At the DFT-LDA level, Hf2CO (space group R-3m) shows a D(E) averaged from about 0.2 eV below to about 0.2 eV above E<sub>F</sub> of 0.263 states/eV per atom and an average v<sub>F</sub> of 6.855 10⁵ m/s. According to DFT (PBEsol), the (11-20) surface of Zn2SeTe (space group R3m) (4.1 Å film) has a calculated direct band gap of 2.403 eV. Measurements on bulk ZnSe0.5Te0.5 (alloy, F-43m) find a band gap of 2.12 eV. According to r2SCAN meta-GGA, O<sub>N</sub> in rhombohedral InBNSb (space group R3m) (substituted fraction x = 1/7) has a ΔE<sub>sub</sub> of -1.58 eV. According to DFT (PBEsol), cubic NiFe (space group Pm-3m) (remark: doubtful: the cell and its end members may not have kept one structure) has an enthalpy of mixing ΔH<sub>mix</sub> with respect to pure Im-3m iron and Im-3m nickel of 56.88 meV/atom. At the DFT (PBE) level, neutral V<sub>Ge</sub> in tetragonal TiGeO<sub>4</sub> (space group P-42<sub>1</sub>m) (supercell size: 24 atoms) (remark: doubtful: the moment doesn't fit the electron count, so bands are partly filled on this k-mesh) shows a total magnetization of the cell of 3.655 Bohr magnetons and a largest on-site spin moment of 0.624 Bohr magnetons. At the DFT (PBEsol) level, a neutral Sn-on-S antisite in SnGeSSe (space group R3m) (28-atom cell) shows an average displacement of first-nearest-neighbor atoms away from the defect site of 0.056 angstrom and a maximum host-atom displacement Δr<sub>max</sub> of 0.130 angstrom. According to DFT (PBEsol), the R8 tin(11-20) surface (space group R-3) (slab thickness 7.0 Å, H-passivated) has a centre-to-centre vertical distance between the film's highest and lowest atoms other than hydrogen of 5.701 angstrom and a minimum pair distance r<sub>min</sub> (H atoms omitted) of 2.805 angstrom. According to DFT (PBE), a (111) film of nickel (thickness ≈ 10 Å, Ag substituted for the outermost Ni) has a D(E) averaged from about 0.2 eV below to about 0.2 eV above E<sub>F</sub> of 1.177 states/eV per atom, a spin polarisation of the electronic states near the Fermi level of -69.64 % and a largest on-site spin moment of 0.729 Bohr magnetons. According to PET-MAD-S 1.6 (machine-learned potential), tetragonal SrBa<sub>4</sub> (space group I4/m) has a C44 of 10.00 GPa, an isotropic Poisson ratio (VRH) of 0.238, a polycrystalline longitudinal sound velocity of 2.059 km s⁻¹, a polycrystalline shear wave velocity of 1.208 km s⁻¹ and a Debye temperature derived from elastic moduli of 101.1 K. At the WC level, the monoclinic Al<sub>6</sub>CuRu<sub>2</sub>(1 0 0) surface (space group C2/m) (16.7 Å thick layer) shows a D(E) averaged from about 0.2 eV below to about 0.2 eV above E<sub>F</sub> of 0.320 states/eV per atom. According to PET-OMAD-S (machine-learned potential), orthorhombic ZnMg (space group Pmma) has a cell volume per atom of 17.2 A^3/atom. According to HSE06 hybrid DFT, orthorhombic FeTeS (space group Pmn2<sub>1</sub>) has a calculated E<sub>g</sub> of 1.20 eV.